Q: What does r²SCAN+rVV10 give for the reaction Si-O + HF → Si-F + H-O of one molecule with one Si-O bond in Zn<sub>2</sub>SiO<sub>4</sub> with an amorphous structure (at a representative 1.65 Å Si–O bond, with the attacked Si coordinated by 4 O, and the leaving O by 1 Si and 2 Zn at 117° and 134° to that bond) (remark: this method missed its lab check on reaction energies; a learned potential made the glass; other bonds change too; the search is unsure in glasses with a metal)?
A: The Δ<sub>r</sub>E relative to the infinitely separated molecule and glass, negative if exoergic is -0.15 eV.

Task: estimate the r²SCAN + Boltzmann transport result for fcc Ir(111) roughened by a half-monolayer strip of its own atoms between two straight steps (terraces ~14.1 Å wide, 77 Å² lateral cell) (remark: this method missed its lab check).
Answer: surface diffuseness 1 − p (0 = fully specular) 0.731, dρ/d(1/t) per surface in the thick-film limit, averaged over transport directions 4.29 μΩ cm nm, thick-film resistivity increase times thickness per surface for current along [10-1], parallel to the steps 3.59 μΩ cm nm and surface-induced resistivity increment times thickness, Δρ<sub>s</sub>·d, per surface (thick film, transport along [1-21], perpendicular to the steps) 5.00 μΩ cm nm

Task: estimate the r²SCAN on r²SCAN+rVV10 geometries result for a C atom (bonded to 3 H and Al; one of 3 alike) of gaseous trimethylaluminium (AlMe3) (isolated molecular species).
Answer: ground-state Bader charge of C -0.77 e and Bader charge on C in the core-hole state, including the charge of the hole -1.38 e

Task: estimate the harmonic transition-state theory on r²SCAN+rVV10//rev-vdW-DF2 result for the reaction SiCl(CH3)2* → SiClCH3* + CH3* on Ru(0001) (remark: the same calculation in rev-vdW-DF2 missed its lab check on barriers).
Answer: log10 of the forward rate constant in s⁻¹ at 200 °C 10.3, log10 of the forward rate constant in s⁻¹ at 300 °C 10.6, log10 of the forward rate constant in s⁻¹ at 400 °C 10.8 and log10 of the reverse reaction rate per site in s⁻¹ at unit coverages and 300 °C 5.2